First-principles data

Task: estimate the HSE06@PBE result for an isolated sheet of Hf2ZrSe6.
Answer: ionization energy 5.86 eV

Q: What does PW91 give for an isolated sheet of MoSe2 (molybdenum diselenide)?
A: The ionization energy is 5.31 eV.